DFT results

| Compound | System | Functional | Remark | Shortest hydrogen–oxygen distance, from the molecule to the surface [angstrom] | Precursor Ru height above the top non-hydrogen atom of the undisturbed layer [angstrom] | net charge of the adsorbed molecule by Bader charge analysis [e] |
|---|---|---|---|---|---|---|
| amorphous SiO2 film surface with an areal OH density of 4.1/nm² | bis(cyclopentadienyl)ruthenium adsorbed on a full inhibitor layer of trimethoxy(propyl)silane (bound by Si(nPr)(OMe)3 + H* → SiC5H13O2* + CH4O; 2.8 per nm²), less one molecule per cell,, 1.45 nm² cell | r²SCAN+rVV10 | one patch of a glass that a learned potential made; the slab has a lower form | 2.45 | -0.5 | 0.01 |